We ran HSE06 on Nb<sub>2</sub>SC [Imm2, No. 44] and found that its calculated band gap is 0.00 eV. As measured, Nb2SC (Tm2SC type) has a band gap of 0 eV (a metal, no gap).

When NiPdPtFe [Pmmm, No. 47] is calculated with PBE, the net moment is 1.19 μB per atom.